hexagonal Ca$_{3}$TiCAs$_{2}$ (P-6m2), pressure: 2 GPa | DFT-PBE (remark: not the ground state) | relative volume variation: -3.449 %
hexagonal Mg$_{3}$BiPAs$_{2}$ (P-6m2), pressure: 1 GPa | DFT-PBEsol | relative volume variation: -2.160 %
trigonal GeSi$_{3}$C$_{3}$Sn (P3m1), pressure: 9 GPa | DFT-r2SCAN | relative volume variation: -5.645 %
Al6P5As (P3m1), at 2 GPa | DFT-PBEsol | relative volume variation: -2.243 %
hexagonal Mg$_{2}$PtPb (P6$_{3}$/mmc), pressure: 2 GPa | DFT-PBEsol | relative volume variation: -2.341 %
trigonal Sn$_{2}$S$_{3}$Se (P3m1), pressure: 4 GPa | PBE+D3(BJ) | relative volume variation: -8.891 %
hexagonal In$_{2}$GaAlS$_{6}$ (P-6m2), pressure: 2 GPa | DFT-r2SCAN | relative volume variation: -2.206 %
Pb2ZrSnO6 (R3m), at 7.5 GPa | DFT (LDA) | relative volume variation: -4.494 %
Hf2TiO6 (I4/mmm), at 4 GPa | DFT-PBEsol | relative volume variation: -1.456 %
trigonal AgInOS (P3m1), pressure: 1 GPa | DFT-PBE | relative volume variation: -1.477 %
rhombohedral PtSiCSn (R3m), pressure: 8 GPa | rev-vdW-DF2 | relative volume variation: -4.847 %
hexagonal La$_{3}$Ag (P6$_{3}$/mmc), pressure: 1 GPa | DFT-PBEsol | relative volume variation: -2.192 %
VSi5C6 (P-4m2), at 5 GPa | DFT-PBEsol | relative volume variation: -2.175 %
MnFeCo6 (P4/mmm), at 3 GPa | DFT-PBEsol | relative volume variation: -2.701 %
HfTi4Se10 (P-3m1), at 3 GPa | PBE+D3(BJ) | relative volume variation: -5.756 %
tetragonal lead zirconate titanate 50/50 (P4/mmm), pressure: 2.5 GPa | DFT-PBEsol | relative volume variation: -1.341 %
tetragonal titanium orthosilicate (I4$_{1}$md), pressure: 4.5 GPa | DFT-PBE | relative volume variation: -1.897 %
tetragonal SrCo$_{2}$ZrO$_{6}$ (P4/mmm), pressure: 3 GPa | DFT-PBEsol | relative volume variation: -1.316 %
tetragonal Cu$_{3}$Al$_{3}$N$_{2}$F$_{6}$ (P-4m2), pressure: 4 GPa | DFT-PBE | relative volume variation: -3.850 %
tetragonal Sr$_{2}$HfSnO$_{6}$ (P4/mmm), pressure: 5 GPa | DFT-PBEsol | relative volume variation: -2.771 %
trigonal SnReSe$_{4}$ (P3m1), pressure: 1.5 GPa | rev-vdW-DF2 | relative volume variation: -3.808 %
rhombohedral Co$_{4}$GeSi$_{3}$ (R3), pressure: 3 GPa | DFT-PBE | relative volume variation: -1.421 %
rhombohedral carborundum (R3m), pressure: 6 GPa | DFT-PBEsol | relative volume variation: -3.457 %
IrCuAl6 (P-6m2), at 2.5 GPa | DFT-PBE | relative volume variation: -2.097 %
rhombohedral Si$_{5}$Ge$_{2}$Sn$_{3}$ (R3m), pressure: 1.5 GPa | DFT-PBEsol | relative volume variation: -2.173 %
tetragonal scandium orthotantalate (P-4m2), pressure: 4.5 GPa | DFT-PBEsol | relative volume variation: -2.159 %
orthorhombic SiGeN$_{2}$F$_{2}$ (Cmmm), pressure: 4.5 GPa | PBE+D3(BJ) | relative volume variation: -4.414 %
tetragonal Ca$_{5}$OSe$_{4}$ (I4/mmm), pressure: 2 GPa | DFT-PBEsol | relative volume variation: -3.409 %
tetragonal CdSnSSe (P4/mmm), pressure: 1 GPa | DFT-PBE | relative volume variation: -1.659 %
CuAu-I-type MnNi, pressure: 6 GPa | DFT-PBE (remark: doubtful: the run may have ended in a false, metastable or unconverged electronic or spin state) | relative volume variation: -3.744 %
tetragonal Ti$_{3}$VO$_{8}$ (P-4m2), pressure: 5 GPa | DFT-PBE | relative volume variation: -2.825 %
ZrSiO4 (R-3m), at 6 GPa | DFT-PBE | relative volume variation: -5.768 %